When near-interfacial V_O in model 2 of an amorphous SiO2/InGaZnO4 bilayer, both layers amorphous (mixed Ga/In/Zn coordination (1/1/2), 5.2 Å inside a-InGaZnO4 from interface 1) is calculated with HISS (remark: one site in one model; shallow levels aren't counted; a nearby site is lower; a lower state of another sort isn't counted; a lower structure may be missing), the lowest-formation-energy charge state with the Fermi level at the valence band edge of amorphous InGaZnO4 is 2 e and the charge state of lowest formation energy at the conduction band minimum of amorphous InGaZnO4 is 0.00 e.